Computed values

At the Boltzmann equation in r²SCAN+U, with Ca's mass set to 87.6 level, Ca3Mo2O7 in Cc (temperature: 300, mass of: Ca, mass: 87.6) (remark: without scattering by spins) shows a directionally averaged κL at 300 K from the r2SCAN+U phonon BTE with one element's mass altered of 4.34 W/m·K, a lattice thermal conductivity along the most conductive direction at 300 K from the Boltzmann transport equation (r2SCAN+U, atomic mass of one element changed) of 4.73 W/m·K, a κ_lat along the lowest-conductivity axis (T = 300 K, BTE, r²SCAN+U, mass of one atomic species changed) of 4.04 W/m·K, a max/min anisotropy of κ_lat at 300 K from the r2SCAN+U phonon BTE with mass substitution on one element of 1.17, an isotopically pure κ_lat at 300 K (orientational average, phonon BTE, r²SCAN+U, mass substitution on one element) of 4.38 W/m·K and a r²SCAN+U phonon BTE thermal conductivity in the a direction at 300 K with a modified mass for one atomic species of 4.04 W/m·K.
At the Boltzmann equation in r²SCAN+U, with Lu's mass set to 69.7 level, LuCuO2 in R-3m (temperature: 300, mass of: Lu, mass: 69.7) shows a directionally averaged κL at 300 K from the r2SCAN+U phonon BTE with one element's mass altered of 22.37 W/m·K, a lattice thermal conductivity along the most conductive direction at 300 K from the Boltzmann transport equation (r2SCAN+U, atomic mass of one element changed) of 26.19 W/m·K, a κ_lat along the lowest-conductivity axis (T = 300 K, BTE, r²SCAN+U, mass of one atomic species changed) of 20.45 W/m·K, a max/min anisotropy of κ_lat at 300 K from the r2SCAN+U phonon BTE with mass substitution on one element of 1.28, an isotopically pure κ_lat at 300 K (orientational average, phonon BTE, r²SCAN+U, mass substitution on one element) of 22.89 W/m·K and a r2SCAN+U BTE mode-averaged phonon linewidth normalized by frequency at 300 K with mass substitution on one element of 1.40 %.
At the Boltzmann equation in r²SCAN+U, with Li's mass set to 1 level, LiNiSnO4 in Imma (temperature: 300, grain: 20, mass of: Li, mass: 1.0) (remark: without scattering by spins) shows a directionally averaged κL at 300 K from the r2SCAN+U phonon BTE with one element's mass altered of 14.45 W/m·K, a lattice thermal conductivity along the most conductive direction at 300 K from the Boltzmann transport equation (r2SCAN+U, atomic mass of one element changed) of 16.29 W/m·K, a κ_lat along the lowest-conductivity axis (T = 300 K, BTE, r²SCAN+U, mass of one atomic species changed) of 12.27 W/m·K, a max/min anisotropy of κ_lat at 300 K from the r2SCAN+U phonon BTE with mass substitution on one element of 1.33, an isotopically pure κ_lat at 300 K (orientational average, phonon BTE, r²SCAN+U, mass substitution on one element) of 14.92 W/m·K and a r²SCAN+U phonon BTE thermal conductivity in the a direction at 300 K with a modified mass for one atomic species of 16.29 W/m·K.
At the Boltzmann equation in r²SCAN+U, with Mn's mass set to 24.3 level, Mg2MnF6 in P42/mnm (temperature: 300, mass of: Mn, mass: 24.3) (remark: without scattering by spins) shows a directionally averaged κL at 300 K from the r2SCAN+U phonon BTE with one element's mass altered of 11.37 W/m·K, a lattice thermal conductivity along the most conductive direction at 300 K from the Boltzmann transport equation (r2SCAN+U, atomic mass of one element changed) of 13.91 W/m·K, a κ_lat along the lowest-conductivity axis (T = 300 K, BTE, r²SCAN+U, mass of one atomic species changed) of 10.10 W/m·K, a max/min anisotropy of κ_lat at 300 K from the r2SCAN+U phonon BTE with mass substitution on one element of 1.38, an isotopically pure κ_lat at 300 K (orientational average, phonon BTE, r²SCAN+U, mass substitution on one element) of 11.47 W/m·K and a r²SCAN+U phonon BTE thermal conductivity in the a direction at 300 K with a modified mass for one atomic species of 10.10 W/m·K.
According to Boltzmann equation in r²SCAN+U, with O's mass set to 4, monoclinic double perovskite Lu2NiMnO6 (temperature: 300, mass of: O, mass: 4.0) (remark: without scattering by spins) has a directionally averaged κL at 300 K from the r2SCAN+U phonon BTE with one element's mass altered of 11.59 W/m·K, a lattice thermal conductivity along the most conductive direction at 300 K from the Boltzmann transport equation (r2SCAN+U, atomic mass of one element changed) of 12.73 W/m·K, a κ_lat along the lowest-conductivity axis (T = 300 K, BTE, r²SCAN+U, mass of one atomic species changed) of 10.44 W/m·K, a max/min anisotropy of κ_lat at 300 K from the r2SCAN+U phonon BTE with mass substitution on one element of 1.22, an isotopically pure κ_lat at 300 K (orientational average, phonon BTE, r²SCAN+U, mass substitution on one element) of 11.74 W/m·K and a r²SCAN+U phonon BTE thermal conductivity in the a direction at 300 K with a modified mass for one atomic species of 11.34 W/m·K.
At the Boltzmann equation in r²SCAN+U, with Li's mass set to 23 level, LiNi2O4 in Imma (temperature: 300, mass of: Li, mass: 23.0) (remark: without scattering by spins) shows a directionally averaged κL at 300 K from the r2SCAN+U phonon BTE with one element's mass altered of 23.99 W/m·K, a lattice thermal conductivity along the most conductive direction at 300 K from the Boltzmann transport equation (r2SCAN+U, atomic mass of one element changed) of 28.08 W/m·K, a κ_lat along the lowest-conductivity axis (T = 300 K, BTE, r²SCAN+U, mass of one atomic species changed) of 21.59 W/m·K, a max/min anisotropy of κ_lat at 300 K from the r2SCAN+U phonon BTE with mass substitution on one element of 1.30, an isotopically pure κ_lat at 300 K (orientational average, phonon BTE, r²SCAN+U, mass substitution on one element) of 24.80 W/m·K and a r²SCAN+U phonon BTE thermal conductivity in the a direction at 300 K with a modified mass for one atomic species of 21.59 W/m·K.
According to Boltzmann equation in r²SCAN+U, with K's mass set to 85.5, KNiIO6 in P312 (temperature: 300, mass of: K, mass: 85.5) has a directionally averaged κL at 300 K from the r2SCAN+U phonon BTE with one element's mass altered of 8.18 W/m·K, a lattice thermal conductivity along the most conductive direction at 300 K from the Boltzmann transport equation (r2SCAN+U, atomic mass of one element changed) of 11.56 W/m·K, a κ_lat along the lowest-conductivity axis (T = 300 K, BTE, r²SCAN+U, mass of one atomic species changed) of 1.40 W/m·K, a max/min anisotropy of κ_lat at 300 K from the r2SCAN+U phonon BTE with mass substitution on one element of 8.23, an isotopically pure κ_lat at 300 K (orientational average, phonon BTE, r²SCAN+U, mass substitution on one element) of 8.32 W/m·K and a r2SCAN+U BTE mode-averaged phonon linewidth normalized by frequency at 300 K with mass substitution on one element of 0.80 %.
According to Boltzmann equation in r²SCAN+U, with Fe's mass set to 180, MgFeGe2O6 in C2/c (temperature: 300, mass of: Fe, mass: 180.0) (remark: without scattering by spins) has a directionally averaged κL at 300 K from the r2SCAN+U phonon BTE with one element's mass altered of 6.89 W/m·K, a lattice thermal conductivity along the most conductive direction at 300 K from the Boltzmann transport equation (r2SCAN+U, atomic mass of one element changed) of 8.97 W/m·K, a κ_lat along the lowest-conductivity axis (T = 300 K, BTE, r²SCAN+U, mass of one atomic species changed) of 5.54 W/m·K, a max/min anisotropy of κ_lat at 300 K from the r2SCAN+U phonon BTE with mass substitution on one element of 1.62, an isotopically pure κ_lat at 300 K (orientational average, phonon BTE, r²SCAN+U, mass substitution on one element) of 6.98 W/m·K and a r²SCAN+U phonon BTE thermal conductivity in the a direction at 300 K with a modified mass for one atomic species of 5.93 W/m·K.
According to Boltzmann equation in r²SCAN+U, with Cu's mass set to 16, SrCu2O2 in I41/amd (temperature: 300, mass of: Cu, mass: 16.0) has a directionally averaged κL at 300 K from the r2SCAN+U phonon BTE with one element's mass altered of 3.99 W/m·K, a lattice thermal conductivity along the most conductive direction at 300 K from the Boltzmann transport equation (r2SCAN+U, atomic mass of one element changed) of 4.13 W/m·K, a κ_lat along the lowest-conductivity axis (T = 300 K, BTE, r²SCAN+U, mass of one atomic species changed) of 3.71 W/m·K, a max/min anisotropy of κ_lat at 300 K from the r2SCAN+U phonon BTE with mass substitution on one element of 1.12, an isotopically pure κ_lat at 300 K (orientational average, phonon BTE, r²SCAN+U, mass substitution on one element) of 4.01 W/m·K and a r2SCAN+U BTE mode-averaged phonon linewidth normalized by frequency at 300 K with mass substitution on one element of 3.55 %.
At the Boltzmann equation in r²SCAN+U, with Ni's mass set to 26 level, NiTi2O2(PO4)2 in P21/c (temperature: 300, grain: 20, mass of: Ni, mass: 26.0) (remark: without scattering by spins) shows a directionally averaged κL at 300 K from the r2SCAN+U phonon BTE with one element's mass altered of 6.33 W/m·K, a lattice thermal conductivity along the most conductive direction at 300 K from the Boltzmann transport equation (r2SCAN+U, atomic mass of one element changed) of 7.10 W/m·K, a κ_lat along the lowest-conductivity axis (T = 300 K, BTE, r²SCAN+U, mass of one atomic species changed) of 5.81 W/m·K, a max/min anisotropy of κ_lat at 300 K from the r2SCAN+U phonon BTE with mass substitution on one element of 1.22, an isotopically pure κ_lat at 300 K (orientational average, phonon BTE, r²SCAN+U, mass substitution on one element) of 6.35 W/m·K and a r²SCAN+U phonon BTE thermal conductivity in the a direction at 300 K with a modified mass for one atomic species of 6.46 W/m·K.
At the Boltzmann equation in r²SCAN+U, with Mn's mass set to 20 level, Ca5MnO6 in C2/m (temperature: 300, grain: 20, mass of: Mn, mass: 20.0) (remark: without scattering by spins) shows a directionally averaged κL at 300 K from the r2SCAN+U phonon BTE with one element's mass altered of 7.47 W/m·K, a lattice thermal conductivity along the most conductive direction at 300 K from the Boltzmann transport equation (r2SCAN+U, atomic mass of one element changed) of 8.86 W/m·K, a κ_lat along the lowest-conductivity axis (T = 300 K, BTE, r²SCAN+U, mass of one atomic species changed) of 6.39 W/m·K, a max/min anisotropy of κ_lat at 300 K from the r2SCAN+U phonon BTE with mass substitution on one element of 1.39, an isotopically pure κ_lat at 300 K (orientational average, phonon BTE, r²SCAN+U, mass substitution on one element) of 7.52 W/m·K and a r²SCAN+U phonon BTE thermal conductivity in the a direction at 300 K with a modified mass for one atomic species of 6.56 W/m·K.
At the Boltzmann equation in r²SCAN+U, with Cs's mass set to 23 level, CsCuO2 in Cmcm (temperature: 300, mass of: Cs, mass: 23.0) shows a directionally averaged κL at 300 K from the r2SCAN+U phonon BTE with one element's mass altered of 4.47 W/m·K, a lattice thermal conductivity along the most conductive direction at 300 K from the Boltzmann transport equation (r2SCAN+U, atomic mass of one element changed) of 10.47 W/m·K, a κ_lat along the lowest-conductivity axis (T = 300 K, BTE, r²SCAN+U, mass of one atomic species changed) of 1.41 W/m·K, a max/min anisotropy of κ_lat at 300 K from the r2SCAN+U phonon BTE with mass substitution on one element of 7.45, an isotopically pure κ_lat at 300 K (orientational average, phonon BTE, r²SCAN+U, mass substitution on one element) of 4.52 W/m·K and a r2SCAN+U BTE mode-averaged phonon linewidth normalized by frequency at 300 K with mass substitution on one element of 3.46 %.
According to Boltzmann equation in r²SCAN+U, with Ni's mass set to 300, Cu2NiSiO5 in C2/m (temperature: 300, mass of: Ni, mass: 300.0) (remark: without scattering by spins) has a directionally averaged κL at 300 K from the r2SCAN+U phonon BTE with one element's mass altered of 5.67 W/m·K, a lattice thermal conductivity along the most conductive direction at 300 K from the Boltzmann transport equation (r2SCAN+U, atomic mass of one element changed) of 7.41 W/m·K, a κ_lat along the lowest-conductivity axis (T = 300 K, BTE, r²SCAN+U, mass of one atomic species changed) of 3.89 W/m·K, a max/min anisotropy of κ_lat at 300 K from the r2SCAN+U phonon BTE with mass substitution on one element of 1.91, an isotopically pure κ_lat at 300 K (orientational average, phonon BTE, r²SCAN+U, mass substitution on one element) of 5.79 W/m·K and a r²SCAN+U phonon BTE thermal conductivity in the a direction at 300 K with a modified mass for one atomic species of 6.22 W/m·K.
According to Boltzmann equation in r²SCAN+U, with Zn's mass set to 112.4, Cu2ZnO4 in I41/amd (temperature: 300, mass of: Zn, mass: 112.4) has a directionally averaged κL at 300 K from the r2SCAN+U phonon BTE with one element's mass altered of 19.17 W/m·K, a lattice thermal conductivity along the most conductive direction at 300 K from the Boltzmann transport equation (r2SCAN+U, atomic mass of one element changed) of 25.68 W/m·K, a κ_lat along the lowest-conductivity axis (T = 300 K, BTE, r²SCAN+U, mass of one atomic species changed) of 6.14 W/m·K, a max/min anisotropy of κ_lat at 300 K from the r2SCAN+U phonon BTE with mass substitution on one element of 4.18, an isotopically pure κ_lat at 300 K (orientational average, phonon BTE, r²SCAN+U, mass substitution on one element) of 20.40 W/m·K and a r2SCAN+U BTE mode-averaged phonon linewidth normalized by frequency at 300 K with mass substitution on one element of 1.26 %.
According to Boltzmann equation in r²SCAN+U, with Ba's mass set to 87.6, Ba2Cu(AsO4)2 in C2/m (temperature: 300, mass of: Ba, mass: 87.6) (remark: without scattering by spins) has a directionally averaged κL at 300 K from the r2SCAN+U phonon BTE with one element's mass altered of 2.37 W/m·K, a lattice thermal conductivity along the most conductive direction at 300 K from the Boltzmann transport equation (r2SCAN+U, atomic mass of one element changed) of 2.75 W/m·K, a κ_lat along the lowest-conductivity axis (T = 300 K, BTE, r²SCAN+U, mass of one atomic species changed) of 2.03 W/m·K, a max/min anisotropy of κ_lat at 300 K from the r2SCAN+U phonon BTE with mass substitution on one element of 1.35, an isotopically pure κ_lat at 300 K (orientational average, phonon BTE, r²SCAN+U, mass substitution on one element) of 2.37 W/m·K and a r²SCAN+U phonon BTE thermal conductivity in the a direction at 300 K with a modified mass for one atomic species of 2.23 W/m·K.
At the Boltzmann equation in r²SCAN+U, with As's mass set to 52 level, Cu5O2(AsO4)2 in P-1 (temperature: 300, mass of: As, mass: 52.0) (remark: without scattering by spins) shows a directionally averaged κL at 300 K from the r2SCAN+U phonon BTE with one element's mass altered of 2.86 W/m·K, a lattice thermal conductivity along the most conductive direction at 300 K from the Boltzmann transport equation (r2SCAN+U, atomic mass of one element changed) of 4.36 W/m·K, a κ_lat along the lowest-conductivity axis (T = 300 K, BTE, r²SCAN+U, mass of one atomic species changed) of 1.50 W/m·K, a max/min anisotropy of κ_lat at 300 K from the r2SCAN+U phonon BTE with mass substitution on one element of 2.90, an isotopically pure κ_lat at 300 K (orientational average, phonon BTE, r²SCAN+U, mass substitution on one element) of 2.87 W/m·K and a r²SCAN+U phonon BTE thermal conductivity in the a direction at 300 K with a modified mass for one atomic species of 3.65 W/m·K.